Calculated properties

r2SCAN gives Tl5Fr4As [No. 79] an electric field gradient Vzz at Fr of 6.56 ×10²¹ V/m², a η of the EFG at Fr of 0.73, an electric field gradient Vzz at As of 3.59 ×10²¹ V/m², a η of the EFG at As of 0.00, an As quadrupolar coupling constant CQ (absolute value) of 27.0 MHz and a highest zero-field quadrupole resonance frequency of the As nuclei of 13.5 MHz. r2SCAN gives Ga2NiTi3 [No. 123] an electric field gradient Vzz at Ni of -5.47 ×10²¹ V/m², a η of the EFG at Ni of 0.00, a Ni quadrupolar coupling constant CQ (absolute value) of 21.4 MHz, a highest zero-field quadrupole resonance frequency of the Ni nuclei of 10.7 MHz, an electric field gradient Vzz at Ga of -8.42 ×10²¹ V/m² and a η of the EFG at Ga of 0.00. r2SCAN+rVV10 gives Bi4Pt3Te2 [No. 157] an electric field gradient Vzz at Te of -4.66 ×10²¹ V/m² and a η of the EFG at Te of 0.00. r2SCAN gives ZnPdLa2 [No. 11] an electric field gradient Vzz at Pd of 9.38 ×10²¹ V/m², a η of the EFG at Pd of 0.90, a Pd quadrupolar coupling constant CQ (absolute value) of 150 MHz, a highest zero-field quadrupole resonance frequency of the Pd nuclei of 40.2 MHz, an electric field gradient Vzz at Zn of 4.24 ×10²¹ V/m² and a η of the EFG at Zn of 0.28. r2SCAN predicts that KTm2Cu3Se5 [Cmcm] has an electric field gradient Vzz at K of 1.02 ×10²¹ V/m², a η of the EFG at K of 0.67, a K quadrupolar coupling constant CQ (absolute value) of 1.48 MHz and a highest zero-field quadrupole resonance frequency of the K nuclei of 0.794 MHz. r2SCAN predicts that Mn2Co2Ni2InAl [P-4m2] has an electric field gradient Vzz at Co of -0.67 ×10²¹ V/m², a η of the EFG at Co of 0.37, a Co quadrupolar coupling constant CQ (absolute value) of 6.82 MHz, a highest zero-field quadrupole resonance frequency of the Co nuclei of 1.44 MHz, an electric field gradient Vzz at Ni of 0.24 ×10²¹ V/m² and a η of the EFG at Ni of 0.97. r2SCAN+rVV10 gives Ba6BiP2I3 [C2/m] an electric field gradient Vzz at Bi of 12.3 ×10²¹ V/m², a η of the EFG at Bi of 0.57, a Bi quadrupolar coupling constant CQ (absolute value) of 126 MHz, a highest zero-field quadrupole resonance frequency of the Bi nuclei of 20.4 MHz, an electric field gradient Vzz at P of 1.17 ×10²¹ V/m² and a η of the EFG at P of 0.53. r2SCAN predicts that SnZr2GeTe2 [No. 115] has an electric field gradient Vzz at Ge of -11.6 ×10²¹ V/m², a η of the EFG at Ge of 0.00, a Ge quadrupolar coupling constant CQ (absolute value) of 54.8 MHz, a highest zero-field quadrupole resonance frequency of the Ge nuclei of 9.14 MHz, an electric field gradient Vzz at Te of -2.98 ×10²¹ V/m² and a η of the EFG at Te of 0.01. r2SCAN+rVV10 gives Mg(BC4N4)2·2H2O [No. 122] an electric field gradient Vzz at Mg of -1.32 ×10²¹ V/m², a η of the EFG at Mg of 0.00, a Mg quadrupolar coupling constant CQ (absolute value) of 6.37 MHz, a highest zero-field quadrupole resonance frequency of the Mg nuclei of 1.91 MHz, an electric field gradient Vzz at B of 0.149 ×10²¹ V/m² and a η of the EFG at B of 0.81. r2SCAN gives AuCuO2 [No. 98] an electric field gradient Vzz at Cu of 3.13 ×10²¹ V/m², a η of the EFG at Cu of 0.21, a Cu quadrupolar coupling constant CQ (absolute value) of 16.7 MHz, a highest zero-field quadrupole resonance frequency of the Cu nuclei of 8.39 MHz, an electric field gradient Vzz at O of -5.23 ×10²¹ V/m² and a η of the EFG at O of 0.55. r2SCAN gives ZrB12 [Fm-3m] an electric field gradient Vzz at Zr of 0.00 ×10²¹ V/m², an electric field gradient Vzz at B of 1.13 ×10²¹ V/m², a η of the EFG at B of 0.91, a B quadrupolar coupling constant CQ (absolute value) of 1.11 MHz and a highest zero-field quadrupole resonance frequency of the B nuclei of 0.627 MHz. r2SCAN gives AlBaSi [No. 62] an electric field gradient Vzz at Ba of 3.29 ×10²¹ V/m², a η of the EFG at Ba of 0.36, a Ba quadrupolar coupling constant CQ (absolute value) of 18.8 MHz, a highest zero-field quadrupole resonance frequency of the Ba nuclei of 9.58 MHz, an electric field gradient Vzz at Al of 1.22 ×10²¹ V/m² and a η of the EFG at Al of 0.36. r2SCAN predicts that In7Pt2Sr [No. 139] has an electric field gradient Vzz at Sr of 0.56 ×10²¹ V/m², a η of the EFG at Sr of 0.00, a Sr quadrupolar coupling constant CQ (absolute value) of 4.10 MHz and a highest zero-field quadrupole resonance frequency of the Sr nuclei of 0.683 MHz. r2SCAN gives RuMg2Sc3 [No. 65] an electric field gradient Vzz at Ru of 2.96 ×10²¹ V/m², a η of the EFG at Ru of 0.83, a Ru quadrupolar coupling constant CQ (absolute value) of 33.0 MHz and a highest zero-field quadrupole resonance frequency of the Ru nuclei of 8.97 MHz. r2SCAN gives Hf4ZnGe [P4/mcc] an electric field gradient Vzz at Hf of -8.90 ×10²¹ V/m², a η of the EFG at Hf of 0.96, a Hf quadrupolar coupling constant CQ (absolute value) of 725 MHz, a highest zero-field quadrupole resonance frequency of the Hf nuclei of 140 MHz, an electric field gradient Vzz at Zn of 6.36 ×10²¹ V/m² and a η of the EFG at Zn of 0.00. r2SCAN+rVV10 predicts that ThPbRb2Se4 [No. 10] has an electric field gradient Vzz at Pb of 6.53 ×10²¹ V/m², a η of the EFG at Pb of 0.13, an electric field gradient Vzz at Th of 16.2 ×10²¹ V/m², a η of the EFG at Th of 0.86, a Th quadrupolar coupling constant CQ (absolute value) of 1216 MHz and a highest zero-field quadrupole resonance frequency of the Th nuclei of 329 MHz. r2SCAN predicts that CrMnGaC [R3m] has an electric field gradient Vzz at Cr of 1.53 ×10²¹ V/m², a η of the EFG at Cr of 0.00, a Cr quadrupolar coupling constant CQ (absolute value) of 5.56 MHz, a highest zero-field quadrupole resonance frequency of the Cr nuclei of 2.78 MHz, an electric field gradient Vzz at Mn of 0.84 ×10²¹ V/m² and a η of the EFG at Mn of 0.00. r2SCAN+U+rVV10 gives Sr2MnCl6 [P21/c] an electric field gradient Vzz at Sr of -3.09 ×10²¹ V/m², a η of the EFG at Sr of 0.28, a Sr quadrupolar coupling constant CQ (absolute value) of 22.8 MHz, a highest zero-field quadrupole resonance frequency of the Sr nuclei of 3.77 MHz, an electric field gradient Vzz at Mn of -2.05 ×10²¹ V/m² and a η of the EFG at Mn of 0.95. r2SCAN+rVV10 predicts that C14H24N2O16S2 [No. 2] has an electric field gradient Vzz at N of 8.41 ×10²¹ V/m², a η of the EFG at N of 0.01, a N quadrupolar coupling constant CQ (absolute value) of 4.15 MHz, a highest zero-field quadrupole resonance frequency of the N nuclei of 3.13 MHz, an electric field gradient Vzz at S of -1.82 ×10²¹ V/m² and a η of the EFG at S of 0.66. r2SCAN predicts that Ti4RuBi2 [I4/mcm] has an electric field gradient Vzz at Ti of 2.40 ×10²¹ V/m², a η of the EFG at Ti of 0.18, a Ti quadrupolar coupling constant CQ (absolute value) of 14.3 MHz, a highest zero-field quadrupole resonance frequency of the Ti nuclei of 3.06 MHz, an electric field gradient Vzz at Ru of -4.71 ×10²¹ V/m² and a η of the EFG at Ru of 0.00. r2SCAN+rVV10 gives KGePo3 [No. 2] an electric field gradient Vzz at K of 0.87 ×10²¹ V/m², a η of the EFG at K of 0.50, a K quadrupolar coupling constant CQ (absolute value) of 1.27 MHz, a highest zero-field quadrupole resonance frequency of the K nuclei of 0.661 MHz, an electric field gradient Vzz at Ge of -5.27 ×10²¹ V/m² and a η of the EFG at Ge of 0.59. r2SCAN+U predicts that DyFeGe2O7 [C2/m] has an electric field gradient Vzz at Fe of -5.06 ×10²¹ V/m² and a η of the EFG at Fe of 0.46. r2SCAN gives Al3PtSc2 [No. 166] an electric field gradient Vzz at Sc of -0.05 ×10²¹ V/m², a η of the EFG at Sc of 0.00, a Sc quadrupolar coupling constant CQ (absolute value) of 0.262 MHz, a highest zero-field quadrupole resonance frequency of the Sc nuclei of 0.056 MHz, an electric field gradient Vzz at Al of -0.92 ×10²¹ V/m² and a η of the EFG at Al of 0.54. r2SCAN gives W2CuHoO8 [No. 13] an electric field gradient Vzz at Cu of 2.37 ×10²¹ V/m², a η of the EFG at Cu of 0.84, a Cu quadrupolar coupling constant CQ (absolute value) of 12.6 MHz, a highest zero-field quadrupole resonance frequency of the Cu nuclei of 7.00 MHz, an electric field gradient Vzz at W of 21.5 ×10²¹ V/m² and a η of the EFG at W of 0.97. r2SCAN+rVV10 gives ZnCdKBr5 [No. 15] an electric field gradient Vzz at K of 1.72 ×10²¹ V/m², a η of the EFG at K of 0.02, a K quadrupolar coupling constant CQ (absolute value) of 2.51 MHz, a highest zero-field quadrupole resonance frequency of the K nuclei of 1.26 MHz, an electric field gradient Vzz at Cd of -8.12 ×10²¹ V/m² and a η of the EFG at Cd of 0.38. r2SCAN predicts that Sn2GaMgBa [No. 119] has an electric field gradient Vzz at Ba of 4.31 ×10²¹ V/m², a η of the EFG at Ba of 0.00, a Ba quadrupolar coupling constant CQ (absolute value) of 24.6 MHz, a highest zero-field quadrupole resonance frequency of the Ba nuclei of 12.3 MHz, an electric field gradient Vzz at Mg of -0.66 ×10²¹ V/m² and a η of the EFG at Mg of 0.00. r2SCAN predicts that InTaRh2 [No. 139] has an electric field gradient Vzz at Rh of -4.32 ×10²¹ V/m², a η of the EFG at Rh of 0.00, an electric field gradient Vzz at Ta of -3.43 ×10²¹ V/m², a η of the EFG at Ta of 0.00, a Ta quadrupolar coupling constant CQ (absolute value) of 263 MHz and a highest zero-field quadrupole resonance frequency of the Ta nuclei of 56.3 MHz. r2SCAN+U+rVV10 gives Co2LiCs3Br8 [No. 164] an electric field gradient Vzz at Li of 0.00 ×10²¹ V/m², an electric field gradient Vzz at Co of 0.56 ×10²¹ V/m², a η of the EFG at Co of 0.05, a Co quadrupolar coupling constant CQ (absolute value) of 5.72 MHz and a highest zero-field quadrupole resonance frequency of the Co nuclei of 1.23 MHz. r2SCAN+rVV10 gives AuSbSe [No. 31] an electric field gradient Vzz at Sb of 22.0 ×10²¹ V/m², a η of the EFG at Sb of 0.00, a Sb quadrupolar coupling constant CQ (absolute value) of 289 MHz, a highest zero-field quadrupole resonance frequency of the Sb nuclei of 86.8 MHz, an electric field gradient Vzz at Se of 16.3 ×10²¹ V/m² and a η of the EFG at Se of 0.20. r2SCAN+rVV10 predicts that NpOCl3 [No. 136] has an electric field gradient Vzz at O of 4.23 ×10²¹ V/m², a η of the EFG at O of 0.05, an O quadrupolar coupling constant CQ (absolute value) of 2.62 MHz and a highest zero-field quadrupole resonance frequency of the O nuclei of 0.785 MHz. r2SCAN gives Zn2AgMo [No. 123] an electric field gradient Vzz at Mo of 1.11 ×10²¹ V/m², a η of the EFG at Mo of 0.00, a Mo quadrupolar coupling constant CQ (absolute value) of 0.588 MHz, a highest zero-field quadrupole resonance frequency of the Mo nuclei of 0.177 MHz, an electric field gradient Vzz at Ag of 3.56 ×10²¹ V/m² and a η of the EFG at Ag of 0.00. r2SCAN predicts that Nb4TiBa3O15 [No. 7] has an electric field gradient Vzz at Ti of 3.56 ×10²¹ V/m², a η of the EFG at Ti of 0.55, a Ti quadrupolar coupling constant CQ (absolute value) of 21.3 MHz and a highest zero-field quadrupole resonance frequency of the Ti nuclei of 4.42 MHz.